compound; space group; method; result
PdIn; P213; DFT (r2SCAN); "stiffness matrix element C11 178 GPa; stiffness matrix element C12 97.1 GPa; stiffness matrix element C44 33.7 GPa"
beta-zinc diphosphide; P21/c; DFT (r2SCAN); stiffness matrix element C46 5.7 GPa
La4FeGa3O12; P-1; r²SCAN+U; "stiffness matrix element C45 -0.7 GPa; stiffness matrix element C46 1.3 GPa; stiffness matrix element C56 -0.5 GPa"
Ca4K2O21Si8; P-1; DFT (r2SCAN); "stiffness matrix element C44 37.7 GPa; stiffness matrix element C55 44.5 GPa; stiffness matrix element C66 41.8 GPa; stiffness matrix element C14 -4.3 GPa; stiffness matrix element C15 -4.0 GPa; stiffness matrix element C16 -6.6 GPa"
SrVMoO6; P1; r²SCAN+U; "stiffness matrix element C24 4.8 GPa; stiffness matrix element C25 17.3 GPa; stiffness matrix element C26 -1.3 GPa; stiffness matrix element C34 0.1 GPa; stiffness matrix element C35 1.0 GPa; stiffness matrix element C36 1.3 GPa"
GaLi; Fd-3m; DFT (r2SCAN); "stiffness matrix element C11 87.2 GPa; stiffness matrix element C12 33.1 GPa; stiffness matrix element C44 61.0 GPa"
DyIr2Si2; I4/mmm; DFT (r2SCAN); "stiffness matrix element C11 338 GPa; stiffness matrix element C12 150 GPa; stiffness matrix element C13 107 GPa; stiffness matrix element C33 321 GPa; stiffness matrix element C44 109 GPa; stiffness matrix element C66 157 GPa"
BW3; Cmcm; DFT (r2SCAN); "stiffness matrix element C11 502 GPa; stiffness matrix element C12 247 GPa; stiffness matrix element C13 227 GPa; stiffness matrix element C22 465 GPa; stiffness matrix element C23 306 GPa; stiffness matrix element C33 471 GPa"
Heusler Ni2SnTi; -; DFT (r2SCAN); "stiffness matrix element C11 199 GPa; stiffness matrix element C12 160 GPa; stiffness matrix element C44 80.6 GPa"
FeGe2Sc2; Pbam; DFT (r2SCAN); "stiffness matrix element C11 150 GPa; stiffness matrix element C12 52.6 GPa; stiffness matrix element C13 71.5 GPa; stiffness matrix element C22 175 GPa; stiffness matrix element C23 75.8 GPa; stiffness matrix element C33 184 GPa"
P2S6Ti; Fdd2; r²SCAN+rVV10; "stiffness matrix element C44 13.3 GPa; stiffness matrix element C55 1.0 GPa; stiffness matrix element C66 11.8 GPa"
CaCu3Ga2Nb2O12; Pn-3; DFT (r2SCAN); "stiffness matrix element C11 376 GPa; stiffness matrix element C12 138 GPa; stiffness matrix element C44 102 GPa"